Calculated properties

When CaMgLuWO6 [Cm] is calculated with SevenNet-0 (machine-learned potential), the lowest optical phonon at the zone centre (negative if imaginary) is 94.78 cm⁻¹. We ran GGA-PBEsol on AuLiF6 [R-3] and found that its lowest optical phonon at the zone centre (negative if imaginary) is 106.4 cm⁻¹. When PbSnSSe [R-3m] ((0001) biaxial strain, ε = -3%) is calculated with r²SCAN, the lowest optical phonon at the zone centre (negative if imaginary) is -46.29 cm⁻¹. We ran GGA-PBEsol on WRu3Co2 [P-6m2] and found that its lowest optical phonon at the zone centre (negative if imaginary) is 73.16 cm⁻¹. We ran PET-OMat-S (machine-learned potential) on ZrPdCu4 [F-43m] and found that its lowest optical phonon at the zone centre (negative if imaginary) is 99.00 cm⁻¹. When Ti3Ta2NbC6 [P-3m1] is calculated with PET-OMAD-S (machine-learned potential), the lowest optical phonon at the zone centre (negative if imaginary) is 78.84 cm⁻¹. When MoRu2Cu [I4/mmm] is calculated with GGA-PBEsol, the lowest optical phonon at the zone centre (negative if imaginary) is 136.7 cm⁻¹, the resistivity from phonons at 300 K (in the basal plane) is 25.13 μΩ cm, the resistivity from phonons at 300 K (along c) is 23.38 μΩ cm, the electron-phonon coupling constant λ is 0.765 and the electrons' mean free path at 300 K is 2.950 nm. When In4Al2N3Sb3 [P3m1] is calculated with r²SCAN, the lowest optical phonon at the zone centre (negative if imaginary) is 21.49 cm⁻¹.